Calculated properties

monoclinic AgCu2Sn (P21/m), (010) surface, 8.7 Å thin film by PBE+D3(BJ) → work function 4.52 eV
rhombohedral BiSbSeTe2 (R3m) by PET-OMat-S+D3(BJ) (machine-learned potential) → shear modulus (Hill average) 22.25 GPa, Young's modulus (Hill average) 57.18 GPa, elastic constant C11 82.70 GPa, elastic constant C12 26.36 GPa, elastic constant C13 33.39 GPa, elastic constant C33 53.49 GPa
monoclinic ZrO2 (zirconium oxide) (C2/m), (100) surface, 6.3 Å thin film by DFT-LDA → electron affinity 3.51 eV [lab value: ZrO2 (phase not stated): electron affinity 2.5 eV]
trigonal Au2Cu (P-3m1), (0001) surface, 13.2 Å thin film by PW91 (remark: doubtful: the k-mesh, or the interpolation on it, may be too coarse) → density of states within about 0.2 eV of the Fermi level 0.286 states/eV per atom
tetragonal LaSbTe (P4/nmm), (001) surface, 9.4 Å thin film by optB88-vdW (remark: doubtful: it includes the strain energy of another functional's geometry) → surface energy 0.44 J/m²
Sn2GeSiO8 (Pm), Al substituting for Sn (site 2 of 2), 12.5% Al by GGA-PBE → lattice constant a 4.543 Å, lattice constant b 3.009 Å, lattice constant c 9.211 Å, mean distance from the doped site to its 6 nearest neighbours 1.944 Å, change in volume per atom -1.565 %
orthorhombic AlLi4O6Ta (Amm2), (010) surface, 10.3 Å thin film by HSE06@PBE → computed band gap 5.23 eV
Ni2InBi (Pmn21), (100) surface, 8.1 Å film by PET-OMat-S (machine-learned potential) → surface energy 0.84 J/m²
trigonal BiIn2Pd2 (P3m1), Pb-for-In substitution (PbIn) (site 4 of 4), 25% Pb substitution by r²SCAN+rVV10 → density of states within about 0.4 eV of the Fermi level 0.423 states/eV per atom
wurtzite indium(III) arsenide, (11-20) surface, 8.6 Å thin film by PBEsol+D3(BJ) → ionization potential 5.12 eV [lab value: InAs (F-43m): ionisation energy 5.42 eV]
monoclinic HfNiPt5Si8V (Pm) by r²SCAN → density of states within about 0.4 eV of the Fermi level 0.379 states/eV per atom, energy of mixing from Hf2Pt5NiSi8 and V2Pt5NiSi8 in the Pm structure -8.203 meV/atom
orthorhombic Cl4Cs3Rb (Cmmm), neutral Cs antisite on the Rb site (CsRb), 32-atom cell, chemical potentials of the pure elements by GGA-PBE → formation energy -0.08 eV
rutile VO2 (P42/mnm), (100) surface, 11.3 Å film by GGA-PBE (remark: doubtful: it includes the strain energy of another functional's geometry) → surface energy 0.57 J/m²
TiMoSi2, (100) film, about 8 Å thick (on the ordered crystal's own axes), with Hf for the outermost Ti by GGA-PBE → density of states within about 0.2 eV of the Fermi level 0.618 states/eV per atom
orthorhombic VW2 (Fmmm), (001) surface, 13.0 Å thin film by GGA-PBEsol → density of states within about 0.2 eV of the Fermi level 0.696 states/eV per atom
orthorhombic O8Ti3Zr (C222), neutral O vacancy (VO) (site 1 of 3), 36-atom cell, chemical potentials of the pure elements by optB88-vdW (remark: doubtful: it includes the strain energy of another functional's geometry) → formation energy 5.27 eV